Calculated properties

| compound | system | functional | remark | E(Si site, interior of Si) − E(main interface site) [eV] | relative energy ΔE (Si site, Si atomic layer 6, main interface site = 0) [eV] | E(Si site, 3rd atomic layer of Si) − E(main interface site) [eV] | site energy when replacing a host atom in the second silicon atomic layer, with the main interface site taken as zero [eV] | energy change on moving the impurity from the main interface site to a substitutional site in the first silicon atomic layer [eV] | energy on the Si site in the first atomic layer of NiSi₂ relative to the main interface site [eV] |
|---|---|---|---|---|---|---|---|---|---|
| P-doped type-A NiSi₂/Si(111) interface (P on Si site) | 1.95×10¹⁴/cm² | r²SCAN | a lone dopant may differ; an idealized interface; this method failed its lab check | 0.46 | 0.40 | 0.28 | 0.02 | 0.00 | 0.12 |